{"compound": "Zr3In2Al", "space_group": "P4/mmm", "method": "DFT (r2SCAN)", "density [g/cm³]": 6.97, "energy above competing phases [meV/atom]": 19, "cohesive energy [eV/atom]": 4.69, "states at Fermi level [per eV per atom]": 0.61}
{"compound": "(101̄1)-oriented AuIn₄Pt₂ surface", "space_group": "R3̄m, No. 166", "method": "PET-MAD, on structures that it relaxed and DFT didn't", "remark": "on (10−11), next to Au and Pt", "energy of H2's fragments side by side by a learned potential, which relaxed the structures [eV]": 0.06}